r²SCAN+rVV10 predicts that Pb3CdSe4 in Amm2, No. 38 (3 GPa) has an optical absorption threshold at 10 per micron of 1.695 eV, a power reflection coefficient at 589 nm of 48.32 %, an index of refraction at 589 nm of 4.933, an index of refraction at 193 nm of 1.124 and an extinction coefficient at 193 nm of 1.954.
r2SCAN gives YAlO2S in P4mm, No. 99 (-3.6% biaxial strain parallel to (001), zero out-of-plane strain) an optical absorption threshold at 10 per micron of 4.855 eV, a power reflection coefficient at 589 nm of 13.84 %, an index of refraction at 589 nm of 2.185, an extinction coefficient at 589 nm of 0.000, an index of refraction at 193 nm of 2.822 and an extinction coefficient at 193 nm of 0.854.